Simulation summary

BaGa2H6 in #160
functional: r2SCAN+D3(BJ)
remark: doubtful
electron band mass: 1.43 m_e

Na2ZnSnCl6 in #146
functional: GGA-PBEsol
electron band mass: 0.67 m_e

Ga2AlPAs2 in #119
functional: GGA-PBEsol
electron band mass: 0.08 m_e

Rb2PbCd2S4 in C2/m
functional: r²SCAN
electron band mass: 0.53 m_e